At the DFT (r2SCAN) level, the Σ13 (431)[-111] symmetric tilt grain boundary in bcc Mo (tensile loading along the GB normal, 0 K, lateral cell constrained, 40 sites, minimum in-plane width 2.7 Å, GBs 13 Å apart, E$_{cut}$ = 450 eV, strain referred to the clean bicrystal length) shows a length of the most elongated Mo–Mo bond at the maximum stress of 2.98 angstrom, a largest inscribed-sphere radius at maximum stress, to the nearest nucleus of 2.3 angstrom and a max. lateral slip, neighbouring atoms, at peak stress of 0.1 angstrom.